compound & system & method & remark & a lattice parameter [angstrom] & lattice parameter b [angstrom] & unit-cell edge c [angstrom] \\
\hline
polar orthorhombic (Pca21) Hf0.75Zr0.25O2 with La on 6.25% of the cation sites and compensating vacancies on 1.56% of the O sites & stress-free, one quasi-random Hf23Zr7La2O63 cell & DFT-LDA & not checked against measurements & 5.218 & 5.012 & 5.050 \\